Simulation summary

orthorhombic N3NiO9 (Ima2) was studied in r2SCAN+U, where its mean on site force constant (Ni) equals 240 N/m, its mean on site force constant (N) equals 823 N/m and its mean on site force constant (O) equals 375 N/m. Within r2SCAN+rVV10, Ba3As2O (Pbam) is found to have a mean on site force constant (Ba) of 75 N/m, a mean on site force constant (As) of 81 N/m and a mean on site force constant (O) of 72 N/m.